Computed values

* BeScB₄ (Pbam): r2SCAN absorptive part of the interband relative permittivity at 0.5 eV 38, absorptive part of the interband relative permittivity at 0.75 eV 35, absorptive part of the interband relative permittivity at 1 eV 26, absorptive part of the interband relative permittivity at 1.25 eV 16, absorptive part of the interband relative permittivity at 1.5 eV 12, absorptive part of the interband relative permittivity at 2 eV 9.1
* Mn2FeSi (I4/mmm): r2SCAN absorptive part of the interband relative permittivity at 0.5 eV 35, absorptive part of the interband relative permittivity at 0.75 eV 30, absorptive part of the interband relative permittivity at 1 eV 26, absorptive part of the interband relative permittivity at 1.25 eV 27, absorptive part of the interband relative permittivity at 1.5 eV 21, absorptive part of the interband relative permittivity at 2 eV 21
* ZnIr₃Mg₄ (I4/mmm): r2SCAN absorptive part of the interband relative permittivity at 3 eV 10, absorptive part of the interband relative permittivity at 5 eV 6.8
* Sr3Cu2Ga7 (R-3m): r2SCAN absorptive part of the interband relative permittivity at 3 eV 11, absorptive part of the interband relative permittivity at 5 eV 5.8
* Al₃UC₃ (P6₃/mmc): r2SCAN absorptive part of the interband relative permittivity at 3 eV 7.0, absorptive part of the interband relative permittivity at 5 eV 8.0
* Rh₂Sr₃O₇ (I4/mmm): r2SCAN absorptive part of the interband relative permittivity at 0.5 eV 0.86, absorptive part of the interband relative permittivity at 0.75 eV 0.31, absorptive part of the interband relative permittivity at 1 eV 1.3, absorptive part of the interband relative permittivity at 1.25 eV 1.4, absorptive part of the interband relative permittivity at 1.5 eV 2.9, absorptive part of the interband relative permittivity at 2 eV 4.2
* Ti4Cu2O (Fd-3m): r2SCAN absorptive part of the interband relative permittivity at 3 eV 17, absorptive part of the interband relative permittivity at 5 eV 8.2
* gold (I4/mmm): r2SCAN absorptive part of the interband relative permittivity at 3 eV 7.1, absorptive part of the interband relative permittivity at 5 eV 5.0
* AlAu₆Pd₂ (C2/m): r2SCAN absorptive part of the interband relative permittivity at 3 eV 8.1, absorptive part of the interband relative permittivity at 5 eV 5.3
* In₂Pd₃Zr (P4/mmm): r2SCAN absorptive part of the interband relative permittivity at 0.5 eV 36, absorptive part of the interband relative permittivity at 0.75 eV 25, absorptive part of the interband relative permittivity at 1 eV 28, absorptive part of the interband relative permittivity at 1.25 eV 33, absorptive part of the interband relative permittivity at 1.5 eV 31, absorptive part of the interband relative permittivity at 2 eV 13
* Ta2NiSi2 (C2/m): r2SCAN absorptive part of the interband relative permittivity at 3 eV 16, absorptive part of the interband relative permittivity at 5 eV 12
* IrNiFeTi (Pmmm): r2SCAN absorptive part of the interband relative permittivity at 0.5 eV 24, absorptive part of the interband relative permittivity at 0.75 eV 24, absorptive part of the interband relative permittivity at 1 eV 22, absorptive part of the interband relative permittivity at 1.25 eV 24, absorptive part of the interband relative permittivity at 1.5 eV 32, absorptive part of the interband relative permittivity at 2 eV 51